Relaxed structures from a DFT study of Ti on Al's site in Al8SbAs7 (F-43m)

They can include metastable forms and reference structures, such as a clean host or a free molecule. Learned potentials proposed many of the starting structures, and made any amorphous part.

A periodic cell (Al63As56Sb8Ti, charge -1, atomic moments summing to 1.5 μB), relaxed in r2SCAN:
128
Lattice="-11.485 0 11.485 0 11.485 11.485 -11.485 11.485 0" pbc="T T T"
As -2.873 2.858 0.022
As -8.626 8.614 0.021
As -2.872 0.021 2.859
As -5.74 2.872 2.872
As -0.004 2.873 2.872
As -8.613 5.745 2.872
As -2.872 5.737 2.868
As -11.464 8.614 2.858
As -5.748 8.613 2.868
As -8.613 11.482 2.873
Al -4.309 4.309 4.31
Al -7.176 7.176 4.31
Al -10.055 10.058 4.309
Al -12.912 12.916 4.308
As -8.614 2.872 5.745
As -2.872 2.867 5.737
As -5.743 5.742 5.742
As -8.618 8.614 5.737
As -2.871 8.614 5.747
As -14.304 8.664 5.694
As -11.473 11.498 5.744
As -8.625 14.346 5.75
Sb -11.481 17.228 5.745
Al -12.911 10.059 7.149
Al -7.176 4.31 7.176
Al -10.002 7.235 7.235
Al -4.311 7.174 7.175
Al -7.24 9.991 7.236
Al -10.052 12.918 7.172
Al -15.736 12.969 7.235
Al -12.979 15.73 7.236
As -8.625 0.02 8.613
As -11.462 2.858 8.612
As -5.748 2.868 8.614
As -8.618 5.737 8.614
As -2.871 5.747 8.615
As -11.497 8.612 8.613
As -5.739 8.614 8.615
As -0.001 8.614 8.615
As -14.357 11.475 8.613
As -8.614 11.489 8.616
As -2.871 11.484 8.615
As -11.481 14.355 8.616
As -5.748 14.362 8.616
As -8.608 17.222 8.615
As -14.307 5.696 8.662
As -17.277 8.664 8.665
Al -7.239 7.234 9.992
Al -9.996 9.984 9.985
Al -7.17 12.92 10.049
Al -12.984 12.973 9.987
Al -15.735 15.731 9.992
Al -10.049 15.8 10.049
Al -10.056 4.309 10.057
Al -12.912 7.148 10.057
Al -15.82 10.058 10.058
Al -4.308 10.054 10.055
Al -18.662 12.916 10.058
Al -12.916 18.662 10.055
Sb -11.485 0.002 11.483
As -8.613 2.873 11.481
As -11.472 5.745 11.498
As -14.357 8.612 11.473
As -8.614 8.615 11.489
As -2.87 8.614 11.485
As -17.226 11.497 11.497
Sb -11.487 11.482 11.485
As -5.743 11.484 11.484
As -14.355 14.356 11.49
As -8.613 14.356 11.48
Sb -17.225 17.229 11.491
As -11.486 17.227 11.484
Al -12.913 4.309 12.915
Al -10.052 7.172 12.918
Al -7.17 10.049 12.919
Al -18.661 10.058 12.915
Al -15.798 12.917 12.918
Al -4.311 12.916 12.918
Al -12.921 15.8 12.921
Al -10.053 18.659 12.917
Al -15.735 7.235 12.969
Al -12.986 9.984 12.975
Al -21.475 12.981 12.98
Al -9.992 12.978 12.979
Al -18.724 15.732 12.984
Al -7.232 15.738 12.975
Al -15.732 18.724 12.991
Al -12.976 21.479 12.983
As -8.623 5.751 14.347
As -17.22 14.346 14.345
As -11.482 8.615 14.356
As -5.749 8.616 14.362
As -14.355 11.488 14.357
As -8.614 11.479 14.357
As -11.49 14.356 14.357
As -14.354 17.222 14.362
Al -12.979 7.234 15.732
Al -15.736 9.991 15.732
Al -18.722 12.983 15.732
Al -7.233 12.975 15.738
Al -21.472 15.732 15.732
Al -9.996 15.738 15.738
Al -12.969 18.745 15.723
Al -15.71 21.483 15.723
Al -10.05 10.048 15.801
Al -12.922 12.92 15.801
Al -15.819 15.793 15.793
Al -18.66 18.635 15.794
As -8.608 8.615 17.221
Sb -17.226 11.49 17.231
As -11.486 11.484 17.226
As -14.355 14.363 17.222
As -17.27 17.183 17.184
Sb -11.498 17.226 17.228
Sb -17.229 22.958 17.225
Al -18.662 15.793 18.636
Al -12.915 10.055 18.662
Al -10.052 12.915 18.659
Al -15.732 12.991 18.723
Al -12.972 15.722 18.747
Al -21.465 18.723 18.722
Ti -15.79 18.667 18.665
Al -18.731 21.484 18.744
Al -12.977 12.986 21.477
Al -15.708 15.723 21.483
Al -18.732 18.744 21.485
Al -21.471 21.478 21.477
Sb -17.227 17.226 22.957

A periodic cell (Al63As56Sb8Ti, atomic moments summing to 0.9 μB), relaxed in r2SCAN:
128
Lattice="-11.485 0 11.485 0 11.485 11.485 -11.485 11.485 0" pbc="T T T"
As -2.872 2.868 0.008
As -8.624 8.618 0.014
Sb -11.485 11.484 0.004
As -2.871 0.009 2.871
As -5.739 2.874 2.869
As -0.004 2.873 2.872
As -8.614 5.747 2.871
As -2.871 5.738 2.871
As -11.469 8.618 2.864
As -5.748 8.614 2.872
As -8.613 11.48 2.871
Al -4.311 4.312 4.31
Al -7.174 7.173 4.31
Al -10.05 10.054 4.312
Al -12.914 12.92 4.312
Sb -5.742 0.002 5.739
As -8.614 2.875 5.745
As -2.871 2.871 5.736
As -5.742 5.743 5.742
Sb -0.002 5.743 5.745
As -14.309 8.641 5.734
As -8.613 8.613 5.737
As -2.87 8.612 5.747
As -11.472 11.497 5.741
Sb -5.741 11.483 5.742
As -8.624 14.345 5.747
Al -7.174 4.312 7.174
Al -9.991 7.236 7.235
Al -4.311 7.174 7.174
Al -7.237 9.99 7.238
Al -12.897 10.075 7.175
Al -10.053 12.917 7.18
Al -15.734 12.981 7.236
Al -12.981 15.733 7.238
As -8.628 0.02 8.619
As -11.465 2.858 8.618
As -5.749 2.872 8.615
As -14.304 5.715 8.63
As -8.614 5.738 8.613
As -2.87 5.75 8.615
As -17.279 8.65 8.634
As -11.488 8.613 8.612
As -5.737 8.613 8.615
As -0.005 8.612 8.614
As -14.357 11.485 8.616
As -8.614 11.486 8.616
As -2.869 11.477 8.617
As -5.748 14.348 8.617
As -11.481 14.358 8.616
As -8.616 17.221 8.615
Al -7.236 7.236 9.992
Al -9.99 9.987 9.991
Al -12.978 12.98 9.994
Al -15.731 15.732 9.99
Al -10.05 4.311 10.054
Al -12.9 7.173 10.068
Al -15.8 10.06 10.057
Al -4.311 10.052 10.056
Al -18.66 12.921 10.056
Al -7.176 12.913 10.056
Al -10.053 15.796 10.055
Al -12.916 18.66 10.056
As -8.612 2.874 11.484
Sb -17.223 5.744 11.478
As -11.477 5.738 11.493
As -14.359 8.613 11.477
As -8.613 8.612 11.491
As -2.872 8.613 11.483
As -17.228 11.488 11.488
Sb -11.482 11.483 11.486
As -5.743 11.483 11.487
As -14.355 14.357 11.492
As -8.613 14.356 11.482
Sb -17.225 17.226 11.484
As -11.484 17.228 11.486
Al -12.917 4.311 12.918
Al -10.053 7.175 12.917
Al -18.659 10.053 12.918
Al -7.173 10.051 12.917
Al -15.795 12.917 12.918
Al -4.313 12.917 12.918
Al -12.916 15.797 12.917
Al -10.053 18.657 12.917
Al -15.734 7.237 12.98
Al -12.979 9.987 12.976
Al -21.475 12.98 12.981
Al -9.99 12.979 12.98
Al -18.719 15.735 12.981
Al -7.235 15.737 12.976
Al -15.733 18.72 12.981
Al -12.98 21.474 12.982
As -8.621 5.744 14.351
As -11.479 8.613 14.355
As -5.744 8.614 14.358
As -14.354 11.488 14.353
As -8.614 11.478 14.357
As -17.221 14.355 14.358
As -11.49 14.356 14.356
As -14.357 17.222 14.359
Al -12.978 7.237 15.732
Al -15.731 9.99 15.732
Al -18.722 12.977 15.735
Al -7.238 12.982 15.731
Al -21.477 15.733 15.736
Al -9.993 15.736 15.732
Al -12.966 18.726 15.717
Al -15.727 21.479 15.73
Al -10.054 10.051 15.795
Al -12.916 12.913 15.793
Al -15.802 15.797 15.798
Al -18.67 18.657 15.783
As -8.615 8.613 17.221
As -11.485 11.483 17.226
As -14.357 14.35 17.217
As -17.273 17.204 17.218
Sb -11.489 17.228 17.228
Al -12.916 10.052 18.658
Al -10.053 12.917 18.653
Al -15.73 12.976 18.723
Al -12.959 15.704 18.72
Al -18.676 15.775 18.661
Al -21.476 18.722 18.722
Ti -15.793 18.667 18.674
Al -18.749 21.502 18.719
Al -12.977 12.977 21.477
Al -15.728 15.725 21.474
Al -18.742 18.722 21.491
Al -21.479 21.476 21.476

A periodic cell (Al31As28Sb4Ti, charge +1), relaxed in HSE06:
64
Lattice="0 11.485 0 -11.485 0 0 0 0 11.485" pbc="T T T"
As -2.865 2.87 0.003
As -8.614 8.619 0.004
Al -4.305 1.429 1.432
Al -1.425 4.309 1.425
Al -10.056 7.179 1.431
Al -7.175 10.059 1.425
Al -9.987 1.496 1.488
Al -7.233 4.251 1.483
Al -4.247 7.237 1.485
Al -1.484 9.999 1.488
As -2.863 0.002 2.869
As -5.737 2.873 2.863
As -0.001 2.873 2.865
As -8.611 5.747 2.863
As -2.866 5.741 2.856
As -11.482 8.62 2.869
As -5.743 8.618 2.856
As -8.611 11.483 2.865
Al -7.235 1.494 4.243
Al -9.99 4.249 4.242
Al -1.482 7.221 4.231
Al -4.263 10.002 4.231
Al -1.425 1.429 4.301
Al -4.28 4.293 4.282
Al -7.191 7.204 4.283
Al -10.055 10.059 4.302
Sb -5.735 0.008 5.735
As -8.614 2.87 5.74
As -2.868 2.864 5.729
Sb -11.476 5.75 5.735
As -5.748 5.735 5.716
As -8.62 8.616 5.728
As -0.001 11.483 5.735
As -2.886 8.598 5.765
Al -10.055 1.429 7.167
Al -4.247 1.494 7.231
Al -1.47 4.23 7.202
Al -7.193 4.291 7.187
Al -9.99 7.237 7.231
Ti -4.33 7.154 7.191
Al -7.254 10.013 7.202
Al -1.416 10.068 7.191
As -8.612 0.01 8.612
As -2.864 0.006 8.608
As -11.474 2.872 8.612
As -5.744 2.869 8.607
As -8.615 5.739 8.607
As -2.848 5.744 8.615
As -11.478 8.62 8.608
As -5.74 8.636 8.616
Al -1.486 1.496 9.992
Al -4.261 4.23 10.004
Al -7.255 7.223 10.005
Al -9.988 9.998 9.992
Al -7.174 1.435 10.051
Al -10.049 4.31 10.051
Al -1.405 7.206 10.069
Al -4.278 10.078 10.069
Sb -11.478 0.006 11.481
As -5.741 0.005 11.48
As -8.61 2.874 11.474
As -11.48 5.742 11.48
Sb -5.737 5.747 11.479
As -2.865 8.618 11.48

A periodic cell (Al31As28Sb4Ti, net moment 1 μB), relaxed in HSE06:
64
Lattice="0 11.485 0 -11.485 0 0 0 0 11.485" pbc="T T T"
As -8.619 8.626 0.007
Al -4.301 1.436 1.422
Al -1.425 4.316 1.419
Al -10.049 7.183 1.423
Al -7.164 10.061 1.421
Al -9.983 1.5 1.479
Al -7.223 4.256 1.476
Al -4.241 7.242 1.478
Al -1.486 10 1.478
As -8.613 5.752 2.846
As -11.465 8.626 2.85
As -8.603 0.004 2.857
As -2.861 0.014 2.856
As -11.482 2.877 2.856
As -5.728 2.875 2.855
As -2.86 5.747 2.856
As -5.735 8.623 2.857
Al -7.223 1.496 4.239
Al -9.982 4.252 4.235
Al -1.469 7.247 4.223
Al -4.23 9.997 4.235
Al -1.425 1.438 4.297
Al -4.303 4.314 4.291
Al -7.184 7.181 4.279
Al -10.046 10.062 4.295
As -11.47 0.015 5.724
Sb -5.729 0 5.729
As -8.614 2.865 5.731
As -2.864 2.879 5.724
Sb -11.472 5.748 5.723
As -5.784 5.722 5.695
As -8.61 8.622 5.72
As -2.821 8.634 5.716
Al -10.048 1.435 7.158
Al -4.242 1.498 7.221
Al -1.461 4.236 7.219
Al -7.186 4.3 7.154
Al -9.985 7.241 7.222
Ti -4.319 7.171 7.187
Al -7.251 10.017 7.22
Al -1.409 10.071 7.153
As -8.614 0.027 8.604
As -2.861 -0.001 8.596
As -11.46 2.865 8.604
As -5.735 2.884 8.595
As -8.607 5.743 8.6
As -2.797 5.727 8.628
As -11.475 8.627 8.6
As -5.789 8.656 8.64
Al -7.162 1.443 10.038
Al -1.487 1.497 9.978
Al -4.231 4.25 9.983
Al -10.043 4.315 10.041
Al -7.255 7.245 10.004
Al -9.983 10.002 9.982
Al -4.304 10.069 10.048
Al -1.399 7.183 10.057
Sb -11.477 0.01 11.472
As -5.735 0.014 11.475
As -8.602 2.878 11.465
As -2.862 2.872 11.481
As -11.465 5.746 11.481
Sb -5.73 5.75 11.465
As -2.862 8.621 11.464

A periodic cell (Al31As28Sb4Ti, charge -1, net moment 2 μB), relaxed in HSE06:
64
Lattice="0 11.485 0 -11.485 0 0 0 0 11.485" pbc="T T T"
As -5.743 0.019 0.01
As -2.864 2.857 0.016
As -11.465 5.741 0.01
As -8.627 8.62 0.017
Al -4.308 1.433 1.428
Al -1.433 4.315 1.431
Al -10.051 7.176 1.428
Al -7.169 10.051 1.431
Al -9.99 1.494 1.488
Al -7.228 4.256 1.483
Al -4.248 7.236 1.488
Al -1.495 9.989 1.486
As -2.865 0.023 2.851
As -5.736 2.86 2.851
As -0.003 2.874 2.867
As -8.624 5.748 2.851
As -2.867 5.74 2.872
As -11.461 8.619 2.851
As -5.744 8.617 2.872
As -8.61 11.481 2.867
Al -7.229 1.491 4.248
Al -9.993 4.255 4.248
Al -1.477 7.262 4.232
Al -4.221 10.006 4.232
Al -1.434 1.435 4.31
Al -4.335 4.303 4.299
Al -7.181 7.149 4.299
Al -10.049 10.05 4.31
As -11.467 0.017 5.733
As -8.625 2.859 5.738
As -2.869 2.878 5.733
As -5.794 5.689 5.682
Sb -0.009 5.743 5.738
As -8.606 8.614 5.733
As -2.803 8.681 5.675
Sb -5.741 11.475 5.738
Al -7.181 4.303 7.14
Al -1.419 10.065 7.141
Al -10.051 1.433 7.167
Al -4.249 1.49 7.229
Al -9.993 7.235 7.229
Ti -4.305 7.178 7.177
Al -1.48 4.236 7.257
Al -7.248 10.004 7.257
As -8.626 0.026 8.611
As -11.458 2.858 8.611
As -5.741 2.88 8.606
As -8.604 5.742 8.606
As -0.008 8.616 8.608
As -2.868 11.476 8.608
As -2.809 5.688 8.668
As -5.796 8.674 8.668
Al -7.168 1.439 10.045
Al -1.493 1.491 9.984
Al -4.22 4.237 10.001
Al -10.045 4.316 10.045
Al -7.247 7.264 10.001
Al -9.992 9.991 9.984
Al -1.421 7.147 10.059
Al -4.337 10.063 10.059
Sb -11.484 0 11.479
As -8.609 2.874 11.474
Sb -5.737 5.747 11.468
As -2.87 8.614 11.469

A periodic cell (Al31As28Sb4Ti, charge -3), relaxed in HSE06:
64
Lattice="0 11.485 0 -11.485 0 0 0 0 11.485" pbc="T T T"
As -5.735 0.006 0.013
As -2.854 2.855 0.004
As -11.459 5.736 0.009
As -8.616 8.618 0.013
Al -4.286 1.442 1.438
Al -1.446 4.29 1.443
Al -10.028 7.185 1.442
Al -9.974 1.498 1.503
Al -7.241 4.231 1.495
Al -4.234 7.238 1.5
Al -7.186 10.024 1.451
Al -1.513 9.961 1.506
As -11.446 8.614 2.85
As -2.858 0.031 2.851
As -5.723 2.858 2.85
As -0.001 2.868 2.863
As -8.612 5.747 2.852
As -2.866 5.729 2.864
As -5.743 8.606 2.866
As -8.606 11.472 2.864
Al -7.241 1.498 4.227
Al -9.971 4.229 4.228
Al -1.487 7.262 4.206
Al -4.202 9.979 4.201
Al -1.444 1.443 4.301
Al -4.321 4.289 4.3
Al -7.183 7.149 4.3
Al -10.032 10.028 4.3
As -11.469 0.005 5.733
As -8.615 2.853 5.733
As -2.869 2.869 5.731
As -5.769 5.699 5.711
Sb -0.002 5.732 5.731
As -8.604 8.601 5.73
As -2.798 8.667 5.67
Sb -5.737 11.463 5.726
Al -10.037 1.436 7.177
Al -4.237 1.488 7.242
Al -7.188 4.283 7.161
Al -9.978 7.236 7.248
Ti -4.281 7.202 7.175
Al -1.437 10.031 7.163
Al -1.498 4.22 7.268
Al -7.257 9.976 7.267
As -8.619 0.023 8.611
As -11.448 2.857 8.607
As -5.74 2.87 8.601
As -8.598 5.73 8.605
As -2.825 5.708 8.648
As -0.006 8.607 8.605
As -5.768 8.651 8.648
As -2.865 11.464 8.604
Al -7.175 1.436 10.035
Al -1.503 1.496 9.962
Al -4.205 4.217 9.975
Al -10.03 4.293 10.035
Al -1.437 7.152 10.045
Al -7.261 7.273 9.976
Al -9.974 9.963 9.964
Al -4.319 10.035 10.046
As -8.605 2.862 11.464
Sb -5.738 5.737 11.461
As -2.867 8.603 11.463
Sb -11.483 11.473 11.477

A periodic cell (Al31As28Sb4Ti, charge -3, net moment 2 μB), relaxed in HSE06:
64
Lattice="0 11.485 0 -11.485 0 0 0 0 11.485" pbc="T T T"
As -5.738 0.019 0.014
As -2.862 2.856 0.015
As -11.465 5.746 0.014
As -8.628 8.622 0.015
Al -4.291 1.447 1.446
Al -1.453 4.296 1.446
Al -10.037 7.192 1.446
Al -7.187 10.031 1.446
Al -9.975 1.509 1.506
Al -7.247 4.237 1.499
Al -4.234 7.25 1.501
Al -1.517 9.967 1.511
As -2.863 0.037 2.853
As -5.728 2.865 2.853
As -0.006 2.877 2.864
As -2.867 5.74 2.867
As -8.619 5.756 2.853
As -11.447 8.621 2.853
As -5.744 8.617 2.867
As -8.607 11.478 2.864
Al -7.247 1.508 4.23
Al -9.975 4.236 4.23
Al -1.495 7.281 4.21
Al -4.203 9.989 4.21
Al -1.45 1.452 4.302
Al -4.322 4.293 4.294
Al -7.19 7.161 4.294
Al -10.031 10.034 4.302
As -11.473 0.011 5.73
As -8.63 2.854 5.737
As -2.869 2.883 5.736
As -5.805 5.679 5.682
Sb -0.005 5.745 5.729
As -8.601 8.615 5.736
As -2.799 8.685 5.67
Sb -5.739 11.479 5.729
Al -10.047 1.437 7.178
Al -4.237 1.503 7.246
Al -7.203 4.281 7.159
Al -9.981 7.247 7.246
Ti -4.3 7.184 7.179
Al -1.441 10.043 7.157
Al -1.487 4.229 7.272
Al -7.255 9.997 7.272
As -8.624 0.034 8.612
As -11.45 2.86 8.612
As -5.743 2.884 8.605
As -8.6 5.741 8.605
As -0.01 8.617 8.605
As -2.866 11.474 8.606
As -2.807 5.694 8.671
As -5.79 8.677 8.671
Al -7.179 1.448 10.035
Al -1.508 1.505 9.967
Al -4.205 4.221 9.987
Al -10.036 4.305 10.035
Al -1.433 7.159 10.048
Al -7.263 7.279 9.987
Al -9.979 9.976 9.967
Al -4.325 10.05 10.048
As -8.61 2.874 11.462
Sb -5.739 5.745 11.468
As -2.87 8.614 11.46
Sb -0.003 11.481 11.483

A periodic cell (Al31As28Sb4Ti, charge +1), relaxed in DD-RSH-CAM:
64
Lattice="0 11.485 0 -11.485 0 0 0 0 11.485" pbc="T T T"
As -2.865 2.87 0.003
As -8.614 8.619 0.004
Al -4.305 1.428 1.432
Al -1.425 4.309 1.425
Al -10.056 7.179 1.431
Al -7.175 10.059 1.425
Al -9.987 1.497 1.489
Al -7.233 4.25 1.484
Al -4.247 7.238 1.486
Al -1.485 9.999 1.488
As -2.863 0.002 2.869
As -5.737 2.873 2.863
As -0.001 2.873 2.865
As -8.611 5.747 2.863
As -2.866 5.741 2.856
As -11.481 8.62 2.869
As -5.743 8.618 2.856
As -8.611 11.483 2.865
Al -7.235 1.494 4.242
Al -9.989 4.249 4.242
Al -1.483 7.222 4.232
Al -4.262 10.001 4.231
Al -1.425 1.429 4.301
Al -4.28 4.293 4.283
Al -7.19 7.204 4.284
Al -10.055 10.059 4.302
Sb -5.734 0.008 5.734
As -8.614 2.87 5.741
As -2.868 2.863 5.728
Sb -11.475 5.75 5.734
As -5.747 5.736 5.719
As -8.621 8.616 5.728
As -0.001 11.483 5.735
As -2.886 8.598 5.765
Al -10.055 1.429 7.167
Al -4.247 1.494 7.232
Al -1.471 4.23 7.202
Al -7.193 4.291 7.187
Al -9.989 7.237 7.232
Ti -4.329 7.154 7.191
Al -7.254 10.012 7.202
Al -1.416 10.068 7.19
As -8.611 0.01 8.612
As -2.863 0.006 8.607
As -11.474 2.872 8.612
As -5.745 2.868 8.607
As -8.616 5.739 8.607
As -2.85 5.745 8.614
As -11.478 8.621 8.607
As -5.739 8.633 8.615
Al -1.486 1.496 9.992
Al -4.262 4.229 10.004
Al -7.255 7.222 10.005
Al -9.988 9.998 9.992
Al -7.174 1.434 10.052
Al -10.05 4.31 10.052
Al -1.406 7.206 10.068
Al -4.278 10.078 10.068
Sb -11.477 0.006 11.481
As -5.741 0.004 11.48
As -8.61 2.874 11.473
As -11.48 5.742 11.48
Sb -5.737 5.747 11.48
As -2.865 8.618 11.48

A periodic cell (Al31As28Sb4Ti, net moment 1 μB), relaxed in DD-RSH-CAM:
64
Lattice="0 11.485 0 -11.485 0 0 0 0 11.485" pbc="T T T"
As -2.86 2.867 0
As -8.623 8.628 0.01
Al -4.301 1.435 1.422
Al -1.422 4.314 1.418
Al -10.05 7.183 1.423
Al -7.166 10.064 1.419
Al -9.982 1.5 1.48
Al -7.226 4.254 1.477
Al -4.24 7.242 1.479
Al -1.484 10.001 1.481
As -8.617 5.751 2.844
As -11.461 8.627 2.849
As -8.603 0.005 2.859
As -2.86 0.019 2.854
As -11.481 2.877 2.858
As -5.729 2.87 2.852
As -2.857 5.744 2.852
As -5.737 8.626 2.852
Al -7.223 1.495 4.241
Al -9.982 4.252 4.237
Al -1.464 7.245 4.215
Al -4.231 10.003 4.226
Al -1.425 1.439 4.299
Al -4.302 4.308 4.282
Al -7.189 7.184 4.269
Al -10.046 10.063 4.298
As -11.473 0.012 5.726
As -8.609 2.87 5.734
As -2.864 2.881 5.724
Sb -11.474 5.748 5.726
As -5.778 5.729 5.666
As -8.608 8.622 5.721
As -2.825 8.63 5.691
Sb -5.729 11.483 5.731
Al -1.417 10.063 7.149
Al -10.047 1.436 7.159
Al -4.241 1.498 7.222
Al -1.471 4.244 7.223
Al -7.175 4.311 7.15
Al -9.985 7.241 7.222
Ti -4.319 7.169 7.186
Al -7.242 10.007 7.225
As -8.61 0.023 8.602
As -11.464 2.869 8.602
As -5.734 2.887 8.595
As -8.605 5.744 8.599
As -11.478 8.626 8.598
As -2.862 11.482 8.595
As -2.804 5.729 8.652
As -5.786 8.649 8.662
Al -7.162 1.444 10.036
Al -1.488 1.496 9.976
Al -4.231 4.243 9.993
Al -10.042 4.315 10.039
Al -7.261 7.243 10.012
Al -9.984 10.002 9.979
Al -1.395 7.184 10.064
Al -4.304 10.072 10.055
Sb -11.476 0.01 11.471
As -5.736 0.018 11.477
As -8.603 2.877 11.463
As -11.462 5.745 11.482
Sb -5.732 5.748 11.47
As -2.86 8.623 11.467

A periodic cell (Al31As28Sb4Ti, charge -1, net moment 2 μB), relaxed in DD-RSH-CAM:
64
Lattice="0 11.485 0 -11.485 0 0 0 0 11.485" pbc="T T T"
As -5.743 0.021 0.011
As -2.864 2.855 0.018
As -11.463 5.741 0.011
As -8.629 8.62 0.018
Al -4.308 1.433 1.429
Al -1.432 4.315 1.43
Al -10.051 7.176 1.428
Al -7.169 10.052 1.43
Al -9.99 1.494 1.488
Al -7.228 4.256 1.483
Al -4.248 7.236 1.488
Al -1.495 9.989 1.487
As -2.865 0.025 2.85
As -5.736 2.858 2.849
As -8.626 5.748 2.849
As -11.459 8.619 2.85
As -0.003 2.874 2.868
As -2.867 5.74 2.872
As -5.743 8.617 2.871
As -8.61 11.481 2.868
Al -7.23 1.491 4.249
Al -9.993 4.254 4.249
Al -1.476 7.264 4.23
Al -4.22 10.008 4.23
Al -1.434 1.435 4.31
Al -4.335 4.3 4.295
Al -7.184 7.149 4.295
Al -10.049 10.05 4.31
As -11.466 0.018 5.733
As -8.626 2.857 5.739
As -2.869 2.878 5.733
As -5.807 5.677 5.668
Sb -0.009 5.743 5.737
As -8.605 8.615 5.733
As -2.794 8.69 5.667
Sb -5.741 11.474 5.737
Al -7.183 4.301 7.139
Al -1.417 10.066 7.139
Al -10.051 1.433 7.167
Al -4.249 1.49 7.229
Al -9.994 7.235 7.229
Ti -4.308 7.176 7.177
Al -1.476 4.233 7.257
Al -7.251 10.008 7.257
As -8.628 0.028 8.611
As -11.456 2.856 8.611
As -5.741 2.881 8.606
As -8.603 5.743 8.606
As -0.008 8.616 8.608
As -2.868 11.476 8.608
As -2.797 5.677 8.679
As -5.807 8.687 8.679
Al -7.168 1.439 10.045
Al -1.493 1.492 9.984
Al -4.219 4.234 10.004
Al -10.045 4.316 10.045
Al -7.25 7.265 10.004
Al -9.992 9.991 9.984
Al -1.417 7.146 10.062
Al -4.337 10.067 10.062
Sb 0.001 0 11.48
As -8.609 2.875 11.474
Sb -5.737 5.747 11.467
As -2.869 8.614 11.468

A periodic cell (Al31As28Sb4Ti, charge -3), relaxed in DD-RSH-CAM:
64
Lattice="0 11.485 0 -11.485 0 0 0 0 11.485" pbc="T T T"
As -5.735 0.008 0.014
As -2.855 2.853 0.005
As -11.458 5.736 0.01
As -8.618 8.617 0.013
Al -4.285 1.441 1.439
Al -1.446 4.29 1.443
Al -10.03 7.186 1.442
Al -7.185 10.024 1.45
Al -9.973 1.498 1.504
Al -7.242 4.229 1.498
Al -4.234 7.238 1.5
Al -1.514 9.96 1.508
As -5.721 2.856 2.849
As -11.444 8.614 2.849
As -2.858 0.033 2.85
As -0.001 2.869 2.862
As -8.614 5.748 2.852
As -2.865 5.73 2.864
As -5.742 8.607 2.865
As -8.605 11.472 2.864
Al -7.241 1.499 4.227
Al -9.971 4.228 4.228
Al -1.486 7.266 4.205
Al -4.199 9.98 4.201
Al -1.444 1.443 4.301
Al -4.32 4.287 4.296
Al -7.184 7.15 4.296
Al -10.031 10.027 4.3
As -11.467 0.006 5.73
As -8.618 2.851 5.735
As -2.869 2.87 5.731
As -5.78 5.688 5.698
Sb -0.003 5.733 5.73
As -8.602 8.601 5.73
As -2.793 8.673 5.666
Sb -5.737 11.464 5.725
Al -10.039 1.434 7.176
Al -4.238 1.488 7.242
Al -7.191 4.279 7.159
Al -9.979 7.235 7.247
Ti -4.286 7.196 7.176
Al -1.434 10.035 7.158
Al -1.492 4.218 7.269
Al -7.258 9.982 7.268
As -8.62 0.025 8.611
As -11.447 2.855 8.608
As -5.74 2.872 8.602
As -8.596 5.73 8.605
As -0.007 8.607 8.603
As -2.865 11.464 8.603
As -2.814 5.698 8.659
As -5.778 8.662 8.658
Al -7.175 1.436 10.035
Al -1.503 1.495 9.962
Al -4.205 4.216 9.979
Al -10.031 4.293 10.034
Al -1.431 7.151 10.048
Al -7.261 7.271 9.98
Al -9.974 9.963 9.964
Al -4.32 10.04 10.049
As -8.605 2.863 11.463
Sb -5.739 5.736 11.463
As -2.868 8.603 11.461
Sb -11.483 11.472 11.478

A periodic cell (Al31As28Sb4Ti, charge -3, net moment 2 μB), relaxed in DD-RSH-CAM:
64
Lattice="0 11.485 0 -11.485 0 0 0 0 11.485" pbc="T T T"
As -5.737 0.02 0.015
As -2.862 2.854 0.016
As -11.464 5.746 0.015
As -8.63 8.622 0.016
Al -4.292 1.446 1.446
Al -1.453 4.297 1.446
Al -10.038 7.192 1.446
Al -7.187 10.031 1.446
Al -9.974 1.51 1.506
Al -7.247 4.236 1.5
Al -4.234 7.25 1.501
Al -1.518 9.966 1.512
As -2.863 0.038 2.852
As -5.726 2.864 2.851
As -0.006 2.878 2.864
As -2.868 5.74 2.867
As -8.62 5.757 2.851
As -11.446 8.621 2.852
As -5.744 8.616 2.867
As -8.606 11.478 2.864
Al -7.248 1.509 4.23
Al -9.974 4.236 4.23
Al -1.492 7.281 4.208
Al -4.203 9.992 4.208
Al -1.45 1.452 4.303
Al -4.323 4.291 4.292
Al -7.193 7.161 4.292
Al -10.032 10.033 4.303
As -11.472 0.012 5.729
As -8.632 2.852 5.739
As -2.869 2.884 5.736
As -5.817 5.667 5.671
Sb -0.005 5.745 5.73
As -8.6 8.615 5.737
As -2.788 8.696 5.659
Sb -5.739 11.479 5.73
Al -10.048 1.436 7.177
Al -4.238 1.502 7.246
Al -7.206 4.278 7.158
Al -9.981 7.246 7.246
Ti -4.302 7.182 7.174
Al -1.437 10.047 7.157
Al -1.484 4.227 7.274
Al -7.257 9.999 7.274
As -8.625 0.036 8.611
As -11.448 2.858 8.612
As -5.742 2.885 8.605
As -8.598 5.741 8.606
As -0.01 8.617 8.606
As -2.867 11.474 8.606
As -2.797 5.685 8.68
As -5.799 8.686 8.68
Al -7.178 1.447 10.035
Al -1.508 1.505 9.967
Al -4.205 4.22 9.99
Al -10.037 4.306 10.035
Al -7.264 7.279 9.99
Al -9.978 9.975 9.967
Al -1.43 7.158 10.052
Al -4.326 10.054 10.052
As -8.61 2.874 11.461
Sb -5.739 5.745 11.468
As -2.87 8.614 11.458
Sb -0.003 11.48 11.483
